Computed values

orthorhombic F6KMgRh (space group Pna21)
functional: the Bethe-Salpeter equation (on r2SCAN's bands)
exciton singlet–triplet splitting: 585.6 meV
BSE binding energy of the lowest singlet exciton: 4.555 eV
splitting between the lowest singlet and the first non-dark singlet: 3466 meV

hexagonal C2NbTi (space group P63/mmc)
functional: PBEsol with the coupling to phonons
γ: 9.73 mJ/(mol K²)